Computed values

[the RPA on formation and cohesion (on r2SCAN's orbitals)] Ba(PF6)2 in P-4m2: cohesive energy in the random-phase approximation = 4.14 eV/atom, energy of formation from the elements within the RPA = -2.99 eV/atom
[the RPA on formation and cohesion (on r2SCAN's orbitals)] Mn2Ga5 in #127: cohesive energy in the random-phase approximation = 2.79 eV/atom